Simulation summary

| crystal | symmetry | system | functional | remark | result |
|---|---|---|---|---|---|
| W | Im-3m | free-standing 2.92 nm thick (110) film, 13 atomic layers | RPBE on rescaled r²SCAN geometries | this method missed its lab check on elements' work functions | electron work function 4.66 eV |
| cobalt disilicide | #225 | isolated 3.07 nm thick (111) slab, 30 atomic layers, both faces Si-terminated and cut 0.77 Å above the next Co layer | RPBE on rescaled r²SCAN geometries | this method missed its lab check on elements' work functions | electron work function 4.99 eV |
| rhodium silicide | #198 | freestanding [111]-oriented nanowire, 0.75 nm in diameter,, 28 atoms per repeat, as Rh14Si14 | RPBE on rescaled r²SCAN geometries | this method missed its lab check on elements' work functions; partly reconstructed from the ideal cut; counted from a Fermi level inside its gap | electron work function 4.55 eV |
| pseudomorphic Mo on Au(110) | - | 3 monolayers | r²SCAN+rVV10 | - | E_vac − E_F 4.19 eV; min. distance, first deposited layer to substrate gold atoms 2.91 Å; net atomic charge from Bader analysis, per first-layer atom 0.50 e; abs(μ_spin) per atom (Hirshfeld, top layer) 0.00 μ_B; top-layer d-band center, ε_d − E_F -0.15 eV |
| copper | #225 | isolated 1.07 nm thick (100) slab, 6 atomic layers, with 7.8 O atoms/nm² adsorbed in an ordered layer on the top face | RPBE on rescaled r²SCAN geometries | this method missed its lab check on elements' work functions | average work function of the top and bottom surfaces 4.70 eV |
| Al(CH3) adlayer on the Al-terminated θ-CuAl2(001) surface | - | 1.46 nm² cell | rev-vdW-DF2 | - | eΦ at an adsorbate coverage of 0.7 per nm² 4.12 eV; mean Bader charge per adsorbate at 0.7 per nm² 0.37 e; eΦ at an adsorbate coverage of 9.6 per nm² 4.29 eV |
| adlayer of MoCp on Mo(110) | - | 1.75 nm² cell | rev-vdW-DF2 | - | eΦ at an adsorbate coverage of 3.4 per nm² 3.53 eV; mean Bader charge per adsorbate at 3.4 per nm² -0.50 e; eΦ at an adsorbate coverage of 4.0 per nm² 3.58 eV; mean Bader charge per adsorbate at 4.0 per nm² -0.44 e |
| pseudomorphic Os overlayer on Ir(111) | - | 1 monolayer | r²SCAN+rVV10 | - | E_vac − E_F 5.63 eV; min. distance, first deposited layer to substrate iridium atoms 2.63 Å; net atomic charge from Bader analysis, per first-layer atom 0.04 e; abs(μ_spin) per atom (Hirshfeld, top layer) 0.00 μ_B; top-layer d-band center, ε_d − E_F -1.74 eV |
| S/Ni(111) with 1.6 S atoms nm⁻² adsorbed on the originally clean surface | - | 0.62 nm² cell | r²SCAN+rVV10 | its electronic state is in doubt; this method missed its lab check on level shifts | φ 5.15 eV; work function change upon surface modification 0.21 eV |
| layer of Br adatoms on the Si-terminated TiSi(210) surface (b < c < a setting) | - | 0.97 nm² cell | rev-vdW-DF2 | at best metastable in rev-vdW-DF2; lies above a mixture of thinner and denser layers in rev-vdW-DF2 | eΦ at an adsorbate coverage of 11.3 per nm² 5.70 eV; mean Bader charge per adsorbate at 11.3 per nm² -0.42 e |
| an adlayer of NO on Ir(111) | - | 1.03 nm² cell | rev-vdW-DF2 | - | eΦ at an adsorbate coverage of 15.5 per nm² 5.42 eV; mean Bader charge per adsorbate at 15.5 per nm² -0.29 e |
| adlayer of NH on the Al termination of RuAl(100) | - | 1.07 nm² cell | rev-vdW-DF2 | - | eΦ at an adsorbate coverage of 0.9 per nm² 3.46 eV; mean Bader charge per adsorbate at 0.9 per nm² -1.44 e; eΦ at an adsorbate coverage of 3.7 per nm² 3.64 eV; mean Bader charge per adsorbate at 3.7 per nm² -1.41 e; eΦ at an adsorbate coverage of 5.6 per nm² 3.83 eV; mean Bader charge per adsorbate at 5.6 per nm² -1.41 e |
| Br/Ag(100) with 18.1 Br atoms nm⁻² adsorbed on the originally clean surface | - | 1.33 nm² cell | RPBE//r²SCAN+rVV10 | a rebuilt layer, which a real surface needn't reach; r2SCAN+rVV10 missed its lab check on level shifts | φ 5.80 eV; work function change upon surface modification 1.76 eV |
| an adlayer of acac on Al/Co-terminated CoAl(110) | - | 1.6 nm² cell, acac: acetylacetonate | rev-vdW-DF2 | the program warned about an electronic state | eΦ at an adsorbate coverage of 0.6 per nm² 4.45 eV; mean Bader charge per adsorbate at 0.6 per nm² -1.94 e; eΦ at an adsorbate coverage of 1.9 per nm² 3.85 eV; mean Bader charge per adsorbate at 1.9 per nm² -1.96 e |
| adlayer of N(CH3)2 on the Si termination of C54-structured TiSi2(111) | - | 1.36 nm² cell | rev-vdW-DF2 | - | eΦ at an adsorbate coverage of 3.7 per nm² 3.29 eV; mean Bader charge per adsorbate at 3.7 per nm² -0.77 e; eΦ at an adsorbate coverage of 5.1 per nm² 3.27 eV; mean Bader charge per adsorbate at 5.1 per nm² -0.76 e |
| Ru2Si | #62 | isolated 0.99 nm thick (001) slab, 16 atomic layers, both faces Si-terminated and cut 0.24 Å above the next Ru layer | r²SCAN | this method missed its lab check on elements' work functions | electron work function 4.53 eV |